Calculated properties

Formula & Symmetry & Case & Functional & Theoretical minimum direct energy gap [eV] \\
\hline
orthorhombic Cd3ZnTe2Se2 & Amm2 & uniaxially strained by -3.6% along [001], zero transverse strain & GLLB-SC & 1.228 \\